Simulation summary

## cubic cobalt monoaluminide [Pm-3m], freestanding nanowire (growth direction [110], diameter 1.91 nm), 102 atoms per repeat, as Al51Co51, 300 K, current along the wire
GGA-PBEsol results
remark: not checked against measurements; the k-mesh may miscount a channel
ballistic conductance at -0.2 eV relative to the Fermi level: 13.5 G₀
ballistic conductance at -0.1 eV relative to the Fermi level: 12.7 G₀
ballistic conductance at +0.1 eV relative to the Fermi level: 13.1 G₀
ballistic conductance at +0.2 eV relative to the Fermi level: 13.4 G₀

## aqueous cleavage of the Si-C bond of SiF3-CH=CH2 (a cluster model of a low-k film, as made or after a plasma) by water, 3 further explicit waters, in pure water, associative path
ωB97M-V/C-PCM//B3LYP-D4 results
remark: this method missed its lab check; the change with temperature is unreliable
log10 of the Eyring rate constant per bond (s⁻¹) in pure water at 80 °C: -6.9
log10 of the Eyring rate constant per bond (s⁻¹) in pure water at 160 °C: -4.8

## cubic iron monoaluminide [Pm-3m]
r²SCAN results
Bader charge of Fe on the site beside 8 Al and 6 Fe: -1.94 e
Bader charge of Al on the site beside 8 Fe and 6 Al: 1.94 e

## reaction Si2H6* → 2 SiH3* on Ru/Si-terminated CsCl-type RuSi(110) precovered with 14.4 Si per nm², 0.97 nm² cell
RPBE//rev-vdW-DF2 results
remark: the surface itself rearranges
activation barrier for the back reaction starting from separately adsorbed products: 2.06 eV
apparent activation barrier, referenced to the gas-phase reactant: 1.52 eV

## hydroxylated (001) surface of monoclinic HfO2 with 7.6 bridging OH groups per nm², Cl atom (in Cl2Hf; bonded to Hf, and to Hf of the surface; accepting an H bond from O) of the adsorbed product of the step O-H* + O-HfCl3* → (O)2HfCl2* + HCl (earlier: HfCl4 binds at O-H and loses Cl as HCl), coverage 0.95 per nm²
HSE06 ΔSCF on r²SCAN+rVV10 geometries results
remark: not checked against measurements; the product may have lower forms
Cl 2p3/2 binding energy shift relative to Cl bonded to Hf in gas-phase HfCl4: -2.02 eV

## cadmium(II) telluride, P-Ag pair (PTe–AgCd), charge +2, atom: Ag with 1 P at 2.33 Å and 1 Te at 2.59 Å, part of the defect
r²SCAN ΔSCF results
remark: such values missed their lab check, which had only other elements
Ag 3d core-level binding energy shift relative to substitutional Ag on the Cd site in charge state -1: 1.45 eV
Ag 3d initial-state CLS vs. Ag_Cd (q = -1): 1.43 eV
final-state contribution to the Ag 3d core-level shift relative to Ag on the Cd site in charge state -1: 0.02 eV

## reaction Ru(Me-amd)2(CO)2* + O* → Ru(CH3NC(CH3)NCH2)(Me-amd)(CO)2* + OH* on Ru(0001) precovered with 7.5 O per nm², 1.59 nm² cell, Me-amd: N,N'-dimethylacetamidinate
rev-vdW-DF2 results
TS C···H distance (bond cleavage): 1.32 Å
H-O bond length in the transition state (forming bond): 1.37 Å
absolute value of the transition-state imaginary frequency, frozen slab: 1389 1/cm
net QTAIM charge on the adsorbate in the transition state: -1.15 e
change in forward activation energy on including zero-point energy: -0.12 eV

## AlSb (F-43m) with C on 1.56% of the Al sites (2.7×10²⁰ cm⁻³), periodic array of neutral dopants, at the undoped r2SCAN+rVV10 lattice, no spin-orbit coupling
r²SCAN results
remark: not checked against measurements
computed mean energy of the in-gap impurity band above the valence band maximum: 0.65 eV
computed offset from the valence band maximum to the bottom of the in-gap dopant band: 0.32 eV
computed in-gap impurity band maximum above the valence band edge: 0.74 eV
fractional occupation of the impurity band in the band gap: 51 %
projection of the in-gap impurity band onto the C atom: 16 %
fraction of the in-gap impurity band localized on the nearest neighbors of C: 47 %

## cubic carbon [Fd-3m], Al dopant on the C lattice site at the Shockley partial with 90° between its line and Burgers vector, Burgers vector 1/6⟨112⟩, line along ⟨110⟩, glide plane (111), core structure: glide set, with the double-period reconstruction, one defect per 10.1 Å of line
HSE06 on r²SCAN geometries results
remark: the same calculation in r2SCAN missed its lab check in Si
segregation energy to the dislocation with EF at VBM + 0.01 eV, sign chosen so that positive means attraction: 3.55 eV
segregation energy to the dislocation with EF at VBM + 4.81 eV, sign chosen so that positive means attraction: 3.51 eV

## OH/4H-SiC(0001) (1 ML, Si on-top sites), band of the bend of OH bonded to Si (mixed with the Si-O stretch of OH bonded to Si; the lower in wavenumber of 2 such; one mode per cell) at the reacting site after the step O-H* + SiMe3(NMe2) → O-SiMe3* + HNMe2, 1.0 nm² cell
GGA-PBEsol results
remark: not checked against measurements; an idealized termination; the product may have lower forms
surface-normal component of the infrared intensity per cell: 18 km/mol

## InAl3P4 [P-43m], Zn on In's site, an ordered alloy
HSE results
remark: not checked against measurements
highest stable charge q: 0.00 e
lower end of the stable charge-state range: -1 e

## a free-standing (101) film of 6 cation layers cut from tetragonal (P42/nmc) ZrO2, indexed on a 3.6 × 3.6 × 5.2 Å cell, bare, doped with 2 Sc for Zr and 1 O vacancy per 45 Å² cell, dopants in the second cation layer
PBEsol on r²SCAN+rVV10 geometries results
remark: the same calculation in r2SCAN+rVV10 missed its lab check; the doped film is only metastable; the doped film is only metastable with the dopants in the middle; includes a rearrangement of a face with the dopants in the middle
E_seg relative to the middle of the film (negative means favorable): -0.448 eV per Sc

## reactant complex of the gas-phase protolysis MoH2(EtCp)2 + HI → MoH(EtCp)2I + H2, singlet
ωB97M-V//ωB97X-D3(BJ) results
remark: not checked against measurements
298 K enthalpy referenced to the isolated reactants: -29.3 kJ mol⁻¹

## a-SiO2 (4.1 OH/nm²), etch step (*O)2SiF2 + SF4(g) → (*O)SiF3 + *OSF3 (SF4 breaking the Si-O back bond; once the site has reacted with 1 HF), at the Si that starts bonded to F at 1.57, F at 1.58, O at 1.59 and O at 1.61 Å, whose 1.61 Å bond breaks, 1.45 nm² cell
r²SCAN+rVV10 results
remark: one patch of a glass that a learned potential made; one site of one small amorphous model; the surface is metastable, as it has a lower form; charges from the smooth valence density
Σq_Bader (gas-derived atoms, products adsorbed): -0.31 e

## hydroxylated hexagonal La2O3(0001), with 10.0 OH per nm², C atom (in C5H7O2; bonded to H and 2 C) of reacted acetylacetone (enol) (split into C5H7O2 (on La) and H (on O)), coverage 0.83 per nm²
r²SCAN on r²SCAN+rVV10 geometries results
remark: one of several forms of this termination; the surface is metastable, as it has a lower form; other products may be lower; a little less sure, as it converged slowly
net Bader charge of the core-ionized carbon atom, core-hole charge included: -1.25 e
Bader electrons gained by the adsorbate upon core-hole creation (overestimates the charge transfer): 0.12

## NiAl thermal ALD (Ni(CH2CHCH2)Cp/purge/AlH(CH3)2/purge) on Al-terminated NiAl(100), doses: 10 Pa for 2 s then 100 Pa for 10 s, with 5 s purges
a mean-field microkinetic model on optB88-vdW//rev-vdW-DF2 (worse than guessing on published processes) results
remark: this model missed its lab check; growth from the precursor alone may be false; the precursor already loosens a ligand as it lands; the model has no sink for the precursor's carbon, so any that stays limits growth; saturation is unsure, as dense layers rebuild the surface; the cycles deposit an excess of the co-reactant's metal, off the film's composition, with solid C favoured; the co-reactant alone keeps depositing its own metal
net Al gain per ALD cycle at a substrate temperature of 400 °C: 350000 atoms/nm²
net Ni gain per ALD cycle at a substrate temperature of 400 °C: 0.48 atoms/nm²

## CH3OH* + Cl* → CH3O* + HCl* on Mo(110) (8.9 Cl/nm² precoverage), 1.12 nm² cell
harmonic transition-state theory on optB88-vdW//rev-vdW-DF2 results
remark: the same calculation in rev-vdW-DF2 missed its lab check on clean surfaces' barriers; the saddle has no imaginary mode on a rigid slab
log10 of the forward rate constant in site⁻¹ s⁻¹ at 200 °C and unit coverages: 3.6
log10 of the forward rate constant in site⁻¹ s⁻¹ at 300 °C and unit coverages: 4.6
log10 of the forward rate constant in site⁻¹ s⁻¹ at 400 °C and unit coverages: 5.3

## zinc-blende SiGe, Tc replacing Si (TcSi), an ordered alloy, charge 0, spin 1/2, about D2d symmetry, nucleus: Tc with 4 Ge at 2.42 to 2.43 Å, part of the defect and with the most spin
PBEsol on HSE06 geometries results
remark: not checked against measurements; another electronic state than HSE06's; not a gapped ground state in this method
e²qQ/h of ⁹⁹Tc: -10.2 MHz

## silicon on the aluminum site with added hydrogen near the interface of a-Al2O3 on a-InGaZnO4, 0.9 Å into the amorphous Al2O3 from interface 1
HSE results
remark: one site in one model; shallow levels aren't counted; the passivant doesn't stay bonded at the defect
stable charge state across the a-InGaZnO4 band gap: 2 e

## 4H-SiC (P63mc) with Mg on 1.56% of the C sites (7.6×10²⁰ cm⁻³), periodic array of neutral dopants, site beside 4 Si (hexagonal), at the undoped r2SCAN lattice, site symmetry m, no spin-orbit coupling
HSE06 on r²SCAN geometries results
remark: not checked against measurements; another form is close in energy, and other methods may prefer it; one dopant per cell can't show mixed charge states
number of mobile carriers per dopant in the bands of the host: 0.00

## cubic beryllium selenide [F-43m], in tension along [111], other stresses relaxed
RPBE results
true stress σ at a tensile strain of 13.8%: 10.6 GPa
true stress σ at a tensile strain of 15%: 10.0 GPa

## m-phase HfO2(001) on an amorphous SiO2 layer, Hf atom (bonded to 6 O at 2.04 to 2.17 Å; 2.2 Å from the defect's centre; 6.2 Å into the monoclinic HfO2 from the other interface) at an O vacancy (charge +1; spin moment 1 μB; 5.9 Å into the monoclinic HfO2 from the interface) in a stack
PBEsol ΔSCF on HSE06 geometries results
remark: atoms' shifts narrowly missed their lab check; one small model of the interface; the frozen core made Hf's shifts 21% too large in test molecules
initial-state Hf 4f binding energy shift relative to the same atom in the defect-free structure: 0.33 eV

## first transition state in the aqueous cleavage of the Si-Si bond of Si(OH)3-SiH2CH3 (a cluster model of carbon-doped silicon) by F⁻, 3 further explicit waters, etchant at 1 mol/L, associative path; at this point: Si-F forms
B3LYP-D4/C-PCM results
r(Si–Si_leaving): 2.337 Å
imaginary frequency magnitude: 111 1/cm
internuclear distance of the nascent Si–F bond: 2.129 Å
angle between the incoming and leaving groups at the reaction center: 80 deg

## the reactant complex of the gas-phase protolysis W(NH2)3Cl3 + NH3 → W(NH2)4Cl2 + HCl, singlet
PW6B95-D3(BJ)//ωB97X-D3(BJ) results
remark: not checked against measurements
298 K enthalpy referenced to the isolated reactants: -29.7 kJ mol⁻¹

## gas-phase reaction Rh(Me-amd)(CO) + CH4 → RhH(Me-amd)(CH3)(CO), Me-amd: N,N'-dimethylacetamidinate
r²SCAN-D4//ωB97X-D3(BJ) results
remark: the same calculation in ωB97M-V missed its lab check on transition metals' reaction enthalpies
molar reaction enthalpy ΔrH at T = 298 K: -42.6 kJ mol⁻¹

## amorphous indium gallium zinc oxide with an atomic ratio of In:Ga:Zn = 3:1:2, nearest metal to an H on metal at an O vacancy holding two H (charge 0)
LAK on r²SCAN geometries results
remark: such values missed their lab check, which had only other elements; a learned potential made the glass; some sites include a lasting rearrangement of the glass
8-site mean of the magnitude of C_Q = eQV_zz/h for In-115 where the atom in question is In: 194 MHz
min abs(C_Q) for ¹¹⁵In over 8 sites where that atom is In: 102 MHz
largest ¹¹⁵In NMR quadrupolar coupling magnitude C_Q among 8 sites where the atom in question is indium: 280 MHz
variability (1 SD) in the magnitude of the ¹¹⁵In QCC (C_Q) across 8 In-occupied sites: 56 MHz
site-averaged ¹¹⁵In quadrupolar coupling magnitude abs(C_Q) over 3 sites bonded to 4 O and 1 H: 185 MHz
site-averaged ¹¹⁵In quadrupolar coupling magnitude abs(C_Q) over 3 sites bonded to 5 O and 1 H: 221 MHz

## amorphous indium gallium zinc oxide with an atomic ratio of In:Ga:Zn = 3:1:1, O atom (bonded to 2 In and 1 Ga; 3.18 Å from the defect) at an O vacancy holding one H (charge -1; as H on metal; the missing O was bonded to 2 In and 2 Zn; nearest metals Zn at 1.8 Å, Zn at 1.9 Å, In at 2.1 Å, In at 2.6 Å and Zn at 3.7 Å)
r²SCAN results
remark: such values missed their lab check; a learned potential made the glass; it may ionize in a larger cell; metals trap two of the electrons, and in HSE06 such forms are almost never as stable as charge +1
C_Q(¹⁷O): 4.88 MHz
asymmetry ηQ of the quadrupole coupling tensor: 0.57

## decomposition of MoCl5* to MoCl4* + Cl* over silicon-terminated tetragonal MoSi2(112) with preadsorbed iodine (5.6 atoms/nm²), 1.24 nm² cell
optB88-vdW//rev-vdW-DF2 results
remark: this method puts whole depositions too far uphill; the surface itself rearranges; the layer rearranges into a higher form than its reference, and a lower one may exist; the search may have missed a lower arrangement of the layer
ΔE_rxn (species adsorbed separately): 0.14 eV

## reaction Al(N(CH3)2)3* → Al(N(CH3)2)2* + N(CH3)2* on Al-terminated RuAl(100) precovered with 2.5 (Cp) per nm², 1.61 nm² cell
harmonic transition-state theory on r²SCAN+rVV10//rev-vdW-DF2 results
remark: the same calculation in rev-vdW-DF2 missed its lab check on clean surfaces' barriers; may be too fast, as any rise to the separated fragments isn't counted
log10(kf/s⁻¹) at 200 °C: 4.4
log10(kf/s⁻¹) at 300 °C: 6.3
log10(kf/s⁻¹) at 400 °C: 7.6

## Mg at the fcc Al Σ19(331)[1-10] symmetric tilt grain boundary, most stable site, one solute atom per 0.87 nm²
r²SCAN results
closest Mg-Al separation at the solute atom: 2.87 Å
Q_Bader(Mg solute): 1.54 e
Mg solute Voronoi volume: 18.9 Å3

## β-Ga2O3 [C2/m], N on O's site next to a vacancy of O, on the O site with 3 Ga neighbours at a mean 1.91 Å and the O site with 4 Ga neighbours at a mean 2.01 Å, net spin 0 μB at charge +1 and 1 μB at charge 0, in a metastable form at charge +1
r²SCAN results
remark: one charge is never the lowest (negative U); one vibration describes it poorly; such values missed their lab check
electron–phonon coupling strength (Huang–Rhys factor) in charge state +1, from the geometry of charge state 0: 84
effective phonon energy ħΩ in charge state +1, along the +1/0 configuration coordinate: 17 meV
effective phonon energy ħΩ in charge state 0, along the +1/0 configuration coordinate: 23 meV

## diamond-cubic Ge [Fd-3m], C on Ge's site next to C on Ge's site, net spin 0 μB at charge -2 and 1 μB at charge -3, in a metastable form at charge -2
r²SCAN results
remark: a lower electronic state was found; the pair isn't bound at some charges; other motions may carry the capture; such barriers missed their lab check, and real ones can be far lower
non-radiative hole-capture barrier by Marcus theory, starting from charge state -3: 0.37 eV